DFT results

With r²SCAN, we obtain for La₂Al₉ (space group Cmcm, No. 63) a rigidity modulus of 26 GPa and a modulus of elasticity in tension of 70 GPa. With r2SCAN+rVV10, we obtain for MgIn2SeS3 (space group C2/m) a rigidity modulus of 27 GPa and a modulus of elasticity in tension of 72 GPa.